Computed values

compound & space group & method & result \\
\hline
Sc4CoNi2Ir & R-3m & r2SCAN & magnetisation μ0M 0.17 T; electron spin polarisation at εF 25 % \\
TaNbVRh & P4mm & r2SCAN & magnetisation μ0M 0.057 T; electron spin polarisation at εF 2 % \\
Zr2CrB6 & P6/mmm & r2SCAN & magnetisation μ0M 0.30 T; electron spin polarisation at εF 52 % \\
Rb2NaUBr6 & P21/c & r²SCAN+U & magnetisation μ0M 0.096 T \\
AgMn₂PaO₆ & R3 & r²SCAN+U & magnetisation μ0M 0.76 T \\
Ag₂PbIrCl₈ & P2/m & r²SCAN+rVV10 & magnetisation μ0M 0.035 T; electron spin polarisation at εF -40 % \\
fluorite neptunium dioxide & - & r²SCAN+U & magnetisation μ0M 0.87 T \\
Rh₂MnSi & P4/mmm & r2SCAN & magnetisation μ0M 1.08 T; electron spin polarisation at εF 50 % \\
Mn2Co2GaGe & Pmc21 & r2SCAN & magnetisation μ0M 1.37 T; electron spin polarisation at εF -10 % \\
VRh₂Zn & P4/mmm & r2SCAN & magnetisation μ0M 0.22 T; electron spin polarisation at εF 85 % \\
Y₁₂Co₆Sb & Im3̄ & r2SCAN & magnetisation μ0M 0.028 T; electron spin polarisation at εF 62 % \\
BaNiTiS3 & Cmcm & r2SCAN & magnetisation μ0M 0.010 T; electron spin polarisation at εF 56 % \\
ScCo₂C & P6₂22 & r2SCAN & magnetisation μ0M 0.091 T; electron spin polarisation at εF -26 % \\
CdPaCl₆ & R3̄ & r²SCAN+rVV10 & magnetisation μ0M 0.054 T \\
Sr₆Ni₂Ag & Immm & r2SCAN & magnetisation μ0M 0.046 T; electron spin polarisation at εF 7 % \\
Ti₂CoNi₉ & P4/mmm & r2SCAN & magnetisation μ0M 0.38 T; electron spin polarisation at εF -81 % \\
Mo₃Cr₃Si₂ & R32 & r2SCAN & magnetisation μ0M 0.037 T; electron spin polarisation at εF 2 % \\
Y8PtS3 & P63mc & r²SCAN+rVV10 & magnetisation μ0M 0.007 T; electron spin polarisation at εF -31 % \\
Y₂ScPd & P4/mmm & r2SCAN & magnetisation μ0M 0.21 T; electron spin polarisation at εF 25 % \\
V₃O₃(PO₄) & R3m & r²SCAN+U & magnetisation μ0M 0.54 T \\
CeRhGa & Pnma & r2SCAN & magnetisation μ0M 0.18 T; electron spin polarisation at εF 55 % \\
Sr₂CaCu₃O₆ & P4/mmm & r2SCAN & magnetisation μ0M 0.016 T; electron spin polarisation at εF -63 % \\
Ca₄P & Pm3̄m & r²SCAN+rVV10 & magnetisation μ0M 0.066 T; electron spin polarisation at εF -76 % \\
MgNiPt₂ & I4/mmm & r2SCAN & magnetisation μ0M 0.28 T; electron spin polarisation at εF -57 % \\